- Na3BrI2 [Imm2]: MS-PBEl (remark: doubtful) hole effective mass (harmonic mean over directions) 2.225 m_e
- RbCrS2O8 [P-3]: mBJ (remark: doubtful) hole effective mass (harmonic mean over directions) 8.001 m_e
- Sr₁₂Si₃GeO₄ [Pm, no. 6], ε_[001] = -1.5%, uniaxial: DFT (r2SCAN) hole effective mass (harmonic mean over directions) 0.203 m_e, total energy per atom referenced to zero strain 1.528 meV atom⁻¹, axial stress under uniaxial loading (tensile positive) -1.225 GPa
- CoNaCs₂C₆N₆ [Fm3̄m, no. 225], (001) biaxial strain, ε = +1.2%: DFT (PBEsol) (remark: doubtful) hole effective mass (harmonic mean over directions) 4.638 m_e
- C4H12Si [Pnma], at 8 GPa: non-SCC DFTB+LJ (tight binding) (remark: doubtful) hole effective mass (harmonic mean over directions) 5.869 m_e
- RbTaBr6 [R-3m]: SCAN hole effective mass (harmonic mean over directions) 1.854 m_e
- C₉H₁₀N₂ [P2₁, no. 4]: SCAN+rVV10 hole effective mass (harmonic mean over directions) 3.061 m_e
- C₂₀H₂₈S₄ [P1̄, no. 2]: TM hole effective mass (harmonic mean over directions) 1.689 m_e
- K₂CaSe₂ [P3̄m1, no. 164]: PBEsol+D3(BJ) hole effective mass (harmonic mean over directions) 2.296 m_e
- CuCrCl3Br [P1]: DFT (PBEsol) (remark: not the ground state; doubtful: the gap is so narrow that the bands may be inverted) hole effective mass (harmonic mean over directions) 2.766 m_e
- V₂CaSrO₇ [C2, no. 5]: r2SCAN+D3(BJ)-ATM hole effective mass (harmonic mean over directions) 3.136 m_e
- XeF2 [I4/mmm], +1.5% uniaxial strain along [001]: r2SCAN+rVV10 hole effective mass (harmonic mean over directions) 1.896 m_e